Within DFT-r2SCAN, Al5P2As3 (I-4m2) (remark: doubtful) is found to have an average electron effective mass of 0.33 m0.
Within DFT (LDA), Hf₃SSe₅ (P3m1) is found to have an average electron effective mass of 0.45 m0.
Within LMBJ, ordered AlAs₀.₂₅Sb₀.₇₅ (P3m1) is found to have an average electron effective mass of 0.17 m0.
LiFeTi2O6 (R3) was studied in DFT-PBEsol (remark: not the ground state), where its average electron effective mass equals 3.22 m0.
BaSbO3 (P-1) was studied in DFT-HSE06 (remark: doubtful), where its average electron effective mass equals 0.29 m0.
HgTl₂Cl₂ (I4/mmm) was studied in OFR2, where its average electron effective mass equals 0.34 m0.
Within DFT-r2SCAN, TeAsI (P6₃mc) is found to have an average electron effective mass of 0.25 m0.
Rb₂TeO₄ (I4̄2m) was studied in DFT-PBEsol, where its average electron effective mass equals 0.81 m0.
MgZn₄S₄Te (R3m) was studied in DFT (LDA) (remark: doubtful: the gap is so narrow that the bands may be inverted), where its average electron effective mass equals 0.13 m0.
Zn2Sn2Bi2PAs (P1) was studied in HISS, where its average electron effective mass equals 0.03 m0.
Cs₂SCl₄IBr (I4mm) was studied in SOGGA, where its average electron effective mass equals 0.46 m0.
LuAlWO₆ (P312) was studied in AM05, where its average electron effective mass equals 1.09 m0.